Computed values

formula  symmetry  functional  CIE 1976 lightness  redness (a*)  b*  C*
Ca2IrGa  R3m, rhombohedral  r2SCAN+rVV10  74  -2  -7  7
ScNi3Ge2  P6/mmm, hexagonal  r²SCAN  74  -1  -1  2
Cu4AuZn  P21/m, monoclinic  r²SCAN  88  2  9  9
Sr2RhCu  R3m  r2SCAN+rVV10  73  1  -1  2
La2RhPt3Al4  P-4m2, tetragonal  r²SCAN  77  0.00  4  4
Ca3Ag3Zn2  Cmcm, orthorhombic  r²SCAN  89  -2  1  2
La5ScSe6  C2/m, monoclinic  r2SCAN+rVV10  56  9  19  21
Mn2FeNiN  P4/mmm, tetragonal  r²SCAN  74  0.00  2  2